Simulation summary

monoclinic VNb3B4 in Pm by PBE -> density of states N(E) averaged over approximately E_F ± 0.2 eV 0.251 states/eV per atom
hexagonal MoAlGeN in P-6m2, at p = 1.5 GPa by LDA -> density of states N(E) averaged over approximately E_F ± 0.2 eV 0.477 states/eV per atom
trigonal ordered Sn0.5Si1.5GeC in P3m1 by PBEsol -> density of states N(E) averaged over approximately E_F ± 0.2 eV 0.188 states/eV per atom
tetragonal NiZr2 in I4/mcm, at p = 3 GPa by PBEsol -> density of states N(E) averaged over approximately E_F ± 0.2 eV 0.997 states/eV per atom, melting point 1360 K [expt.: NiZr2 (I4/mcm) at ambient pressure: melting point = 1200 °C]
CoPtCuNi in P4mm by PBE -> density of states N(E) averaged over approximately E_F ± 0.2 eV 1.015 states/eV per atom, average electron speed at the Fermi level 2.979 10⁵ m/s, spin polarisation near the Fermi level -56.65 %, largest on-site spin moment 1.755 μ_B, Drude plasma energy ħω_p averaged over directions 5.590 eV, ab-plane unscreened plasma frequency 5.878 eV
trigonal Al2Ti4CN in P-3m1 by PBEsol -> density of states N(E) averaged over approximately E_F ± 0.2 eV 0.446 states/eV per atom
cubic SnAu4Mg in F-43m by PBE -> density of states N(E) averaged over approximately E_F ± 0.2 eV 0.363 states/eV per atom
tetragonal ordered Hf0.5Ti0.5N in P4/mmm, at p = 2.5 GPa by PBEsol -> density of states N(E) averaged over approximately E_F ± 0.2 eV 0.387 states/eV per atom, average electron speed at the Fermi level 7.753 10⁵ m/s
monoclinic SnGeSi in C2/m, -0.5% biaxial strain parallel to (001) by LDA -> density of states N(E) averaged over approximately E_F ± 0.2 eV 0.057 states/eV per atom, energy relative to the unstrained structure 0.521 meV atom⁻¹, mean in-plane stress (negative in compression) -0.676 GPa
rhombohedral ZrHf2N2 in R-3m, +2.4% biaxial strain parallel to (10-10), zero out-of-plane strain by PBEsol -> density of states N(E) averaged over approximately E_F ± 0.2 eV 0.408 states/eV per atom
Pb2Si3C3Sn2 in P3m1 by rev-vdW-DF2 -> density of states N(E) averaged over approximately E_F ± 0.2 eV 0.323 states/eV per atom
orthorhombic TiMnSe2Br2 in Pmm2 by PBE+D2 -> density of states N(E) averaged over approximately E_F ± 0.2 eV 0.411 states/eV per atom, spin polarisation near the Fermi level 55.34 %, largest on-site spin moment 3.872 μ_B
orthorhombic CdPt2Sr2 in Immm, under +6.75% shear between [100] and [010] by r2SCAN -> density of states N(E) averaged over approximately E_F ± 0.2 eV 0.422 states/eV per atom, energy relative to the unstrained structure 13.22 meV atom⁻¹, stress in shear 2.522 GPa
monoclinic BiSbTe3 in Cm by PBEsol+D3(BJ) (remark: doubtful) -> density of states N(E) averaged over approximately E_F ± 0.2 eV 0.053 states/eV per atom
rhombohedral elemental cadmium in R-3m by r2SCAN -> density of states N(E) averaged over approximately E_F ± 0.2 eV 0.327 states/eV per atom, average electron speed at the Fermi level 14.66 10⁵ m/s, c11 48.90 GPa, c12 52.19 GPa, c13 48.03 GPa, c33 103.2 GPa
TiNbCN in P4/mmm by WC -> density of states N(E) averaged over approximately E_F ± 0.2 eV 0.388 states/eV per atom, average electron speed at the Fermi level 7.089 10⁵ m/s